DFT results

Task: estimate the transition-state theory on r2SCAN+rVV10 result for HfCl4 adsorbed on a full inhibitor layer of 1,3-diisopropylimidazol-2-ylidene (bound by IiPr → C9H15N2* + ½ H2; 1.9 per nm²) on bare (0001) face of ruthenium (lateral cell area: 1.57 nm²) (remark: not checked against measurements; with estimated vibrations).
Answer: Arrhenius activation energy for molecular desorption (250 °C) 0.38 eV, log10 of the prefactor of molecular desorption in s⁻¹ at 250 °C 16.5, log10 of the first-order rate constant for molecular desorption in s⁻¹ at 150 °C 11.9 and log10 of the first-order rate constant for molecular desorption in s⁻¹ at 250 °C 12.8

Task: estimate the transition-state theory on ωB97M-V//r2SCAN+rVV10 result for the reaction Si-H* + Hf(NMe2)4 → Si-NMe2* + HfH(NMe2)3 (Hf(NMe2)4 = tetrakis(dimethylamido)hafnium) on β-Si3N4(0001) with 6.0 Si-H and 6.0 NH per nm² (1.50 nm² cell, gas at 10 Pa) (remark: r2SCAN+rVV10 missed its lab check on sticking probabilities; with estimated vibrations).
Answer: log10 of the rate constant from the adsorbed state in s⁻¹ at 250 °C -2.9

Task: estimate the r2SCAN+rVV10 result for the reaction [C8H17O3P]H* + MoCl5 → [C8H17O3P]MoCl4* + HCl at a full inhibitor layer of octylphosphonic acid (bound by OctPO3H2 → PC8H18O3* + ½ H2; 5.0 per nm²) on bare TiN(100) (1.78 nm² cell) (remark: not checked against measurements; a higher saddle may lie on the way).
Answer: ΔE‡ relative to the separated reactants -0.36 eV

Q: What does r2SCAN+rVV10 give for the reaction [C8H18O3P]* + Mo(CO)6 → [C8H18O3P]Mo(CO)5* + CO at a full inhibitor layer of octylphosphonic acid (bound by OctPO3H2 + OH* → PC8H18O3* + H2O; 4.1 per nm²), less one molecule per cell, on amorphous SiO2 with 4.1 OH per nm² (1.45 nm² cell) (remark: not checked against measurements; one patch of a glass that a learned potential made; the reference layer relaxed to a lower form; the slab has a lower form)?
A: The ΔE_rxn (separated reactants → adsorbed products) is 1.15 eV.

Task: estimate the r2SCAN+rVV10 result for the reaction MoCl5 → MoCl4* + Cl* at a full inhibitor layer of (dimethylamino)trimethylsilane (bound by SiMe3(NMe2) → SiC3H9* + C2H6N*; 1.2 per nm²), less one molecule per cell, on (2×1) oxygen-covered W(110) surface (½ ML in threefold sites) (lateral cell area: 1.70 nm²) (remark: not checked against measurements; other bonds change too).
Answer: ΔE_rxn (separated reactants → adsorbed products) -4.16 eV

Task: estimate the r2SCAN+rVV10 result for the reaction Ge-H* + MoO2Cl2 → Ge-MoO2Cl* + HCl on H-terminated Si0.5Ge0.5(100)-(2×1) (one H per dimer atom) (lateral cell area: 1.22 nm²) (remark: this method missed its lab check on barriers; one random arrangement of the alloy).
Answer: activation energy from the adsorbed state 1.14 eV and ΔE‡ relative to the separated reactants 0.68 eV

Q: What does transition-state theory on rev-vdW-DF2//r2SCAN+rVV10 give for the reaction O-H* + MoO2Cl2 → O-MoO2Cl* + HCl at a full inhibitor layer of octylphosphonic acid (bound by OctPO3H2 → OctPO3H2*; 4.5 per nm²) on OH-terminated amorphous Al2O3 (7.2 OH nm⁻²) (lateral cell area 1.11 nm², under 10 Pa of gas) (remark: not checked against measurements; an unconfirmed saddle; one patch of a glass that a learned potential made; the reference layer relaxed to a lower form; the slab has a lower form; with estimated vibrations)?
A: The log10 of the rate constant from the adsorbed state in s⁻¹ at 400 °C is -5.7.

Task: estimate the transition-state theory on optB88-vdW//r2SCAN+rVV10 result for bis(acetylacetonato)dioxomolybdenum adsorbed on bare (111) face of copper (lateral cell area: 1.48 nm²) (remark: not checked against measurements).
Answer: Arrhenius activation energy for molecular desorption (250 °C) 1.56 eV, log10 of the first-order rate constant for molecular desorption in s⁻¹ at 150 °C 0.6, log10 of the first-order rate constant for molecular desorption in s⁻¹ at 250 °C 4.2, log10 of the first-order rate constant for molecular desorption in s⁻¹ at 350 °C 6.6 and log10 of the first-order rate constant for molecular desorption in s⁻¹ at 450 °C 8.3

Task: estimate the transition-state theory on HSE06-D3(BJ)//r2SCAN+rVV10 result for the reaction O-H* + Hf(NMe2)4 → O-Hf(NMe2)3* + HNMe2 (Hf(NMe2)4 = tetrakis(dimethylamido)hafnium) at a full inhibitor layer of imidazole (bound by imidazole + OH* → C3H3N2* + H2O; 3.3 per nm²) on amorphous HfO2 with 6.7 OH per nm² (1.19 nm² cell, gas at 10 Pa) (remark: not checked against measurements; one patch of a glass that a learned potential made; with estimated vibrations).
Answer: common logarithm of the net per-site reaction rate in s⁻¹ at 150 °C, competition from other reactions ignored 4.1, common logarithm of the net per-site reaction rate in s⁻¹ at 250 °C, competition from other reactions ignored 4.1 and common logarithm of the net per-site reaction rate in s⁻¹ at 350 °C, competition from other reactions ignored 4.0

Task: estimate the r2SCAN+rVV10 result for the reaction [C4H9S]* + ZnEt2 → Et* + [C4H9S]ZnEt* (ZnEt2 = diethylzinc) at a full inhibitor layer of butanethiol (bound by BuSH → C4H9S* + ½ H2; 5.9 per nm²), less one molecule per cell, on bare (110) face of molybdenum (lateral cell area: 1.54 nm²) (remark: not checked against measurements).
Answer: ΔE_rxn (separated reactants → adsorbed products) -0.46 eV